Simulation summary

Compound; Space group; Functional; Remark; Result
rhombohedral SnGe3C6; R3m; AM05; doubtful: it includes the strain energy of another functional's geometry; formation energy 1.00 eV/atom
trigonal Nb2CoCa3O9; P-3m1; CHGNet 0.3.0 (machine-learned potential); -; lowest optical phonon at the zone centre (negative if imaginary) -204.0 cm⁻¹
monoclinic Sn8PdAgLa4; Cm; MACE-MPA-0 (machine-learned potential); -; "shear modulus (Hill average) 30.04 GPa; Young's modulus (Hill average) 77.46 GPa; Poisson's ratio (Hill average) 0.289; longitudinal speed of sound in a polycrystal 3.716 km/s; transverse speed of sound in a polycrystal 2.023 km/s; elastic Debye temperature 221.8 K"
TiAlTa2O8; I-4; DFT-PBEsol; -; "density of states within about 0.4 eV of the Fermi level 0.402 states/eV per atom; spin polarisation near the Fermi level 45.31 %; largest spin moment on one atom 0.532 μB"